Within ωB97X-D3(BJ), gaseous Rh(thd)(CO)2 (name: dicarbonyl(2,2,6,6-tetramethyl-3,5-heptanedionato)rhodium) is found to have a Rh Hirshfeld charge of 0.24 e, a Hirshfeld charge on the 2,2,6,6-tetramethyl-3,5-heptanedionato ligand of -0.23 e and a sum of the C and O Hirshfeld charges in each carbonyl ligand of -0.01 e.
gaseous Rh(C2H4)2⁺ (singlet, cation of: bis(ethylene)rhodium) was studied in ωB97X-D3(BJ) (remark: a ground state's spin is unsure), where its Rh Hirshfeld charge equals 0.58 e and its Hirshfeld charge on each ethylene ligand equals 0.21 e.
Within ωB97X-D3(BJ), gaseous Rh(EtCp)(CO) (name: carbonyl(ethylcyclopentadienyl)rhodium) (remark: a ground state's spin is unsure) is found to have a Rh Hirshfeld charge of 0.21 e, a sum of Hirshfeld atomic charges over the ethylcyclopentadienyl ligand of -0.08 e and a carbonyl ligand Hirshfeld charge q(CO) of -0.13 e.
Within ωB97X-D3(BJ), gaseous Rh(acac)⁺ (doublet, cation of: (acetylacetonato)rhodium) is found to have a Rh Hirshfeld charge of 0.79 e, a net charge on the acac moiety from Hirshfeld population analysis of 0.21 e, a Hirshfeld spin density on Rh of 0.98 and a Hirshfeld spin population on the acetylacetonato ligand of 0.02.
gaseous RhBr4⁺ (singlet, cation of: rhodium tetrabromide) was studied in ωB97X-D3(BJ), where its Rh Hirshfeld charge equals 0.47 e and its Hirshfeld atomic charge of each Br equals 0.13 e.
gaseous RhMeF2 (name: difluoro(methyl)rhodium) was studied in ωB97X-D3(BJ), where its Rh Hirshfeld charge equals 0.61 e, its methyl ligand charge (Hirshfeld) equals 0.00 e, its Hirshfeld atomic charge of each F equals -0.30 e, its Hirshfeld spin density on Rh equals 1.67, its Hirshfeld spin population on the methyl ligand equals -0.02 and its Hirshfeld spin population ρ$_{spin}$ of each F equals 0.18.
Within ωB97X-D3(BJ), gaseous Rh(EtCp)(cod)⁺ (doublet, cation of: (1,5-cyclooctadiene)(ethylcyclopentadienyl)rhodium) is found to have a Rh Hirshfeld charge of 0.41 e, a sum of Hirshfeld atomic charges over the ethylcyclopentadienyl ligand of 0.26 e, a Hirshfeld charge on the 1,5-cyclooctadiene ligand of 0.32 e, a Hirshfeld spin density on Rh of 0.53, a Hirshfeld spin population on the ethylcyclopentadienyl ligand of 0.30 and a Hirshfeld spin population on the 1,5-cyclooctadiene ligand of 0.18.
gaseous RhCp(py)⁺ (doublet, rearranged, cation of: (cyclopentadienyl)(pyridine)rhodium) was studied in ωB97X-D3(BJ), where its Rh Hirshfeld charge equals 0.44 e and its Hirshfeld spin density on Rh equals 0.71.